First-principles data

* BiGeTaO$_{6}$ [P-42$_{1}$m, no. 113]: r2SCAN+rVV10 volume 12.2 Å³ per atom
* beryllium polyphosphate [I2$_{1}$2$_{1}$2$_{1}$, no. 24]: GGA-PBE density 1.80 g/cm³, cohesive energy 5.48 eV/atom
* SrP$_{4}$O$_{11}$ [C2, no. 5]: r²SCAN theoretical band gap 5.82 eV
* Mn$_{2}$GeRuO$_{6}$ [R3, no. 146]: PBE+U net moment 0.80 μB per atom